Calculated properties

CH2CC_ad → CH2C_ad + C_ad step on the Ru/Si-terminated RuSi(110) slab (CsCl-type lattice); rev-vdW-DF2 (remark: this method missed its lab check); activation barrier from the adsorbed reactant: 1.48 eV
wurtzite aluminum nitride in P6_3mc, point defect C_Al, +1 charge state, 1 × 10²⁰ defects per cm³, at 300 K within the relaxation time approximation, excluding scattering by free carriers; HSE06 (partly with r2SCAN force constants) + T-matrix and Boltzmann transport (remark: the same calculation in r2SCAN missed its lab check on dopants that give free carriers; the defect's scattering is probably a little low); phonon frequency (below which 50% of the heat is carried): 4.1 THz; phonon mean free path (below which 50% of the heat is carried): 520 nm
CH3CH2C(ads) → CH3CHC(ads) + H(ads) on Ni-terminated δ-Ni2Si(100) (axes b < a < c); harmonic transition-state theory on RPBE//rev-vdW-DF2; log10 of the forward rate constant in s⁻¹ (200 °C): 9.8; log10 of the forward rate constant in s⁻¹ (300 °C): 10.4; log10 of the forward rate constant in s⁻¹ (400 °C): 10.8; log10 of the backward rate constant in s⁻¹ (300 °C, per site at unit coverages): 8.2
Re(0001) with a single Re adatom; DFT (PBEsol) (remark: the same calculation in r2SCAN+rVV10 missed its lab check on metal adatoms); adsorption energy from the free atom (negative if bound): -6.943 eV
NiSi2 in Fm-3m, slip by [100] on (001), between atomic planes 1.31 Å apart, under 2% tensile biaxial strain in the plane; r2SCAN meta-GGA (remark: not checked against measurements); unstable stacking fault energy (also relaxed sideways): 1497 mJ/m²; fraction of the slip at the energy's maximum (also relaxed sideways): 0.31
Si–O bond cleavage in Si(OH)3-OSiH3 (a cluster model of SiO2) by F⁻ in aqueous solution, associative attack at 1 molar etchant, with 6 more water molecules included explicitly; ωB97M-V/SMD//B3LYP-D4 (remark: this method missed its lab check); Gibbs energy of the reactant complex relative to the separated reactants (25 °C): 2.3 kJ/mol; Gibbs energy of the first transition state relative to the separated reactants (Si-F forms, 25 °C): 32.3 kJ/mol; Gibbs energy of the intermediate relative to the separated reactants (adduct, 25 °C): 11.8 kJ/mol; Gibbs energy of the second transition state relative to the separated reactants (Si-O breaks, 25 °C): 56.9 kJ/mol; Gibbs energy of the product complex relative to the separated reactants (25 °C): 19.5 kJ/mol
the first transition state in the aqueous cleavage of the Ga-As bond of GaCl2(H2O)-AsH2 (a cluster model of GaAs) by OH⁻, 3 further explicit waters, etchant at 1 mol/L, hydrolysis; at this point: Ga-As breaks; B3LYP-D4/C-PCM; Ga-As distance (bond to the leaving group): 3.594 Å; magnitude of the imaginary frequency: 78 cm-1
H_i near the Al2O3/4H-SiC(0001) interface, 2.5 Å into the 4H-SiC from interface 1, the Si face, (0001), of 4H-SiC against Al2O3, bonded to 1 C + 1 Si at charge +1, bonded to 3 Si at charge -1; HISS (remark: one site in one model; shallow levels aren't counted; its depth differs with its charge); stable charge with the Fermi level at the VBM of 4H-SiC: 1 e; stable charge with the Fermi level at the CBM of 4H-SiC: -1 e